Within DFT (r2SCAN), As in dilute solid solution in FeB-type HfB is found to have a heat of solution of arsenic on the boron sublattice of -1.15 eV, a ΔH_sol(As on B site) at saturation of 1.73 eV and a volume change per As atom substituting for B of 9.1 Å3.